First-principles data

Crystal & Symmetry & Theory & Mean atomic volume [Å3/atom] \\
\hline
trigonal Sc$_2$HfFe$_5$Co & #164 & r2SCAN meta-GGA & 14 \\
tetragonal La$_2$ZnO$_4$ & #138 & r2SCAN meta-GGA & 14 \\